DFT results

K<sub>2</sub>PbGe<sub>2</sub>Se<sub>4</sub> in C2/m was studied in HSE, where its mean distance from Ge to its 3 nearest neighbours equals 2.584 Å.
La2Zn2SiGe in C2221 was studied in GGA-PBEsol, where its mean distance from Ge to its 3 nearest neighbours equals 2.460 Å.
La4Zn4SiGe3 in Imm2 was studied in r²SCAN, where its mean distance from Ge to its 3 nearest neighbours equals 2.459 Å.